Computed values

| compound | space group | case | method | remark | result | experiment |
|---|---|---|---|---|---|---|
| CdLa2Ba | P4mm | - | HSE06 | - | D(E) averaged from about 0.2 eV below to about 0.2 eV above E_F 1.172 states/eV per atom; Hill shear modulus 12.92 GPa; isotropic Young's modulus in the Voigt–Reuss–Hill (VRH) scheme 31.96 GPa; C11 39.18 GPa; C12 8.88 GPa; C13 14.83 GPa | - |
| Hf3S2Se3Te | Cm | on the lattice of Mo3S2Se3Te | PBEsol | - | D(E) averaged from about 0.2 eV below to about 0.2 eV above E_F 0.518 states/eV per atom | - |
| Zr6Zn2P | P-62m | - | r²SCAN | - | D(E) averaged from about 0.2 eV below to about 0.2 eV above E_F 1.223 states/eV per atom | - |
| Ge2W | I4/mmm | - | r2SCAN+rVV10 | - | D(E) averaged from about 0.2 eV below to about 0.2 eV above E_F 0.204 states/eV per atom; Fermi velocity averaged over the Fermi surface 4.722 10⁵ m/s | - |
| TaVCO | P-6m2 | - | LAK | - | D(E) averaged from about 0.2 eV below to about 0.2 eV above E_F 0.651 states/eV per atom; Fermi velocity averaged over the Fermi surface 3.042 10⁵ m/s | - |
| Pt2HfSe4Te2 | P-3m1 | on the lattice of TiPt2Se4Te2 | r²SCAN | doubtful | D(E) averaged from about 0.2 eV below to about 0.2 eV above E_F 0.257 states/eV per atom | - |
| Si5C3 | Amm2 | at 8 GPa | r²SCAN | - | D(E) averaged from about 0.2 eV below to about 0.2 eV above E_F 0.256 states/eV per atom | - |
| BaMgAl | I4/mmm | -1% uniaxial strain along [110] | HSEsol | - | D(E) averaged from about 0.2 eV below to about 0.2 eV above E_F 0.548 states/eV per atom; E(ε) − E(0) 0.412 meV/atom; uniaxial stress (tension positive) -0.499 GPa | - |
| La2AsBi | R-3m | - | revTPSS | - | D(E) averaged from about 0.2 eV below to about 0.2 eV above E_F 0.183 states/eV per atom; Fermi velocity averaged over the Fermi surface 4.781 10⁵ m/s | - |
| Mo5Sc | C2/m | at 3 GPa | HSE06 | - | D(E) averaged from about 0.2 eV below to about 0.2 eV above E_F 0.539 states/eV per atom | - |
| AlCu3 | Pmmm | - | PBEsol | - | D(E) averaged from about 0.2 eV below to about 0.2 eV above E_F 0.283 states/eV per atom; Fermi velocity averaged over the Fermi surface 10.45 10⁵ m/s; Hill shear modulus 45.23 GPa; isotropic Young's modulus in the Voigt–Reuss–Hill (VRH) scheme 123.1 GPa; Voigt-Reuss-Hill Poisson ratio ν_VRH 0.361; v_L (polycrystal) 5.274 km s⁻¹ | AlCu3 (bcc, Im-3m): Young's modulus = 81.4 GPa (polycrystal, 873 K) |
| Ti2HfS5Se | P3m1 | - | rev-vdW-DF2 | - | D(E) averaged from about 0.2 eV below to about 0.2 eV above E_F 0.158 states/eV per atom | - |
| HfTe2 | P63mc | +2% biaxial strain in the (0001) plane, other dimensions held | MS0 | - | D(E) averaged from about 0.2 eV below to about 0.2 eV above E_F 0.186 states/eV per atom | - |
| SnSc2Mg | P4/mmm | - | SG4 | - | D(E) averaged from about 0.2 eV below to about 0.2 eV above E_F 1.075 states/eV per atom; Fermi velocity averaged over the Fermi surface 2.639 10⁵ m/s; Hill shear modulus 41.22 GPa; isotropic Young's modulus in the Voigt–Reuss–Hill (VRH) scheme 102.8 GPa; C11 117.5 GPa; C12 26.98 GPa | - |
| TiW2TaSi4 | Pmm2 | - | r²SCAN | doubtful | D(E) averaged from about 0.2 eV below to about 0.2 eV above E_F 0.385 states/eV per atom | - |
| Zr3B4 | Immm | on the lattice of Ti3B4 | PBEsol | - | D(E) averaged from about 0.2 eV below to about 0.2 eV above E_F 0.402 states/eV per atom | - |
| MoN | P63/mmc | -0.75% uniaxial strain along [0001] | HSE12 | - | D(E) averaged from about 0.2 eV below to about 0.2 eV above E_F 0.250 states/eV per atom; E(ε) − E(0) 1.183 meV/atom; uniaxial stress (tension positive) -5.755 GPa | - |
| NbHfSi2C4 | P3m1 | -2.25% biaxial strain in the (0001) plane | PBEsol+SOC | - | D(E) averaged from about 0.2 eV below to about 0.2 eV above E_F 0.384 states/eV per atom | - |
| AlB4P5 | R3m | - | r²SCAN | - | D(E) averaged from about 0.2 eV below to about 0.2 eV above E_F 0.057 states/eV per atom | - |
| ZrNi2Zn3 | P6/mmm | - | HSE06 | - | D(E) averaged from about 0.2 eV below to about 0.2 eV above E_F 0.476 states/eV per atom | - |
| CuSr2 | I4/mcm | - | LDA | - | D(E) averaged from about 0.2 eV below to about 0.2 eV above E_F 0.858 states/eV per atom | - |
| Al3Nb2 | P4/m | - | r2SCAN-L | - | D(E) averaged from about 0.2 eV below to about 0.2 eV above E_F 0.485 states/eV per atom | - |
| TiWSi2 | Pmn21 | - | rSCAN | doubtful: the average over energy may be far from the value at the Fermi level itself, and can even change the other way | D(E) averaged from about 0.2 eV below to about 0.2 eV above E_F 0.428 states/eV per atom | - |
| Ta3Nb5Pt2 | Amm2 | +1.2% shear strain between [010] and [100] | PBEsol | - | D(E) averaged from about 0.2 eV below to about 0.2 eV above E_F 1.068 states/eV per atom; E(ε) − E(0) 0.478 meV/atom; shear stress τ 0.831 GPa | - |
| SnHgSe | Cmme | at 6 GPa | r²SCAN | - | D(E) averaged from about 0.2 eV below to about 0.2 eV above E_F 0.129 states/eV per atom | - |
| ZrLaBa2O6 | C2/m | -2.4% uniaxial strain along [010], other dimensions held | TPSS | - | D(E) averaged from about 0.2 eV below to about 0.2 eV above E_F 0.989 states/eV per atom | - |
| ordered ZrSiTe0.5Se0.5 | P4mm | - | mBEEF | doubtful: it relaxed to a cell whose proportions differ from the given one's by over 8% | D(E) averaged from about 0.2 eV below to about 0.2 eV above E_F 0.240 states/eV per atom | - |
| Ti2Si | P4/nmm | - | LDA | - | D(E) averaged from about 0.2 eV below to about 0.2 eV above E_F 0.849 states/eV per atom; energy difference ΔE with respect to the P-62m phase 35.79 meV/atom | - |
| TaW2 | Cmcm | - | TASK | - | D(E) averaged from about 0.2 eV below to about 0.2 eV above E_F 0.395 states/eV per atom | - |
| Mn4TiSc | F-43m | -1% biaxial strain in the (111) plane | r²SCAN | doubtful | D(E) averaged from about 0.2 eV below to about 0.2 eV above E_F 0.618 states/eV per atom; spin polarisation near the Fermi level 56.88 %; max. atomic spin moment m_s 2.089 Bohr magnetons; E(ε) − E(0) 1.394 meV/atom; ⟨σ_∥⟩ (tension positive) -0.922 GPa | - |
| Pt2B | Fm-3m | - | PBEsol | - | D(E) averaged from about 0.2 eV below to about 0.2 eV above E_F 0.241 states/eV per atom; Fermi velocity averaged over the Fermi surface 11.40 10⁵ m/s; Drude ħω_p (rms average over x, y and z) 8.036 eV; orientation-averaged ρλ product 8.768 10⁻¹⁶ Ω m²; energy difference ΔE with respect to the Pnnm phase 24.68 meV/atom | - |
| NbHfCS | P-6m2 | - | r2SCAN+SOC | - | D(E) averaged from about 0.2 eV below to about 0.2 eV above E_F 0.325 states/eV per atom | - |